{"compound": "Sc8Ru2Al", "space_group": "Cm, #8", "system": "tungsten substitutional on scandium (W(Sc)) (5-fold site), site fraction 1/24", "method": "OFR2", "remark": "doubtful: the average over energy may be far from the value at the Fermi level itself, and can even change the other way", "near-Fermi-level density of states (DOS, window half-width ≈ 0.4 eV) [states/eV per atom]": 0.808}
{"compound": "CrCo4Ga3", "space_group": "P4/mmm, #123", "system": "neutral cobalt on the chromium site (Co(Cr)), calculated in a cell of 32 atoms", "method": "r2SCAN meta-GGA", "near-Fermi-level density of states (DOS, window half-width ≈ 0.4 eV) [states/eV per atom]": 0.448, "spin polarisation near the Fermi level [%]": 24.94, "total spin moment per cell [μ_B]": 18.12, "maximum local spin moment [μ_B]": 2.268}
{"compound": "CoGaSn", "space_group": "Ima2, #46", "method": "r2SCAN meta-GGA", "near-Fermi-level density of states (DOS, window half-width ≈ 0.4 eV) [states/eV per atom]": 0.682}
{"compound": "Ta7Rh6", "space_group": "R-3m, #166", "method": "HSE06 hybrid DFT", "near-Fermi-level density of states (DOS, window half-width ≈ 0.4 eV) [states/eV per atom]": 0.677}
{"compound": "Sc3MgO", "space_group": "Pm-3m", "method": "HSE06 hybrid DFT", "near-Fermi-level density of states (DOS, window half-width ≈ 0.4 eV) [states/eV per atom]": 0.453, "VRH shear modulus G [GPa]": 70.01, "Hill Young's modulus E_H [GPa]": 167.1, "C11 [GPa]": 162.3, "C12 [GPa]": 55.21, "C44 [GPa]": 83.78}
{"compound": "Hf5TiCN5", "space_group": "Pm, #6", "method": "r²SCAN-L", "near-Fermi-level density of states (DOS, window half-width ≈ 0.4 eV) [states/eV per atom]": 0.317}
{"compound": "Sr3NbAl2O9", "space_group": "P-3m1, #164", "method": "r2SCAN meta-GGA", "near-Fermi-level density of states (DOS, window half-width ≈ 0.4 eV) [states/eV per atom]": 0.344}
{"compound": "Ti6HfCN6", "space_group": "R3m", "method": "MS1", "near-Fermi-level density of states (DOS, window half-width ≈ 0.4 eV) [states/eV per atom]": 0.371}
{"compound": "Zr6VSb2", "space_group": "P31m, #157", "method": "MS1", "near-Fermi-level density of states (DOS, window half-width ≈ 0.4 eV) [states/eV per atom]": 0.856}
{"compound": "Hf2TaSe4Te2", "space_group": "P3m1", "system": "neutral Se vacancy (site 2 of 4), 36-atom cell", "method": "r²SCAN+D3(BJ)", "near-Fermi-level density of states (DOS, window half-width ≈ 0.4 eV) [states/eV per atom]": 0.407}
{"compound": "Pt9ZnIn2", "space_group": "P4/mmm, #123", "system": "gallium substitutional on indium (Ga(In)), site fraction 1/4", "method": "HSE06 hybrid DFT", "near-Fermi-level density of states (DOS, window half-width ≈ 0.4 eV) [states/eV per atom]": 0.549}
{"compound": "V2Se3", "space_group": "P21/m", "system": "Sb substituting for Se (3-fold site), 1 in 18", "method": "r2SCAN meta-GGA", "near-Fermi-level density of states (DOS, window half-width ≈ 0.4 eV) [states/eV per atom]": 0.689}
{"compound": "W2B", "space_group": "I4/mcm, #140", "method": "DFT-LDA", "near-Fermi-level density of states (DOS, window half-width ≈ 0.4 eV) [states/eV per atom]": 0.545}
{"compound": "cubic NpPd3", "system": "neutral neptunium vacancy (V(Np)), calculated in a cell of 32 atoms", "method": "GGA-PBEsol", "near-Fermi-level density of states (DOS, window half-width ≈ 0.4 eV) [states/eV per atom]": 1.801, "spin polarisation near the Fermi level [%]": 11.11, "total spin moment per cell [μ_B]": 2.719, "maximum local spin moment [μ_B]": 3.085}
{"compound": "W3AgRh8", "space_group": "P1, #1", "system": "distant dopant pair", "method": "optB86b-vdW", "remark": "doubtful: the average over energy may be far from the value at the Fermi level itself, and can even change the other way", "near-Fermi-level density of states (DOS, window half-width ≈ 0.4 eV) [states/eV per atom]": 0.722}
{"compound": "W2CoPt4Cu", "space_group": "Pmmm", "method": "GGA-PBEsol", "near-Fermi-level density of states (DOS, window half-width ≈ 0.4 eV) [states/eV per atom]": 1.187, "maximum local spin moment [μ_B]": 1.355}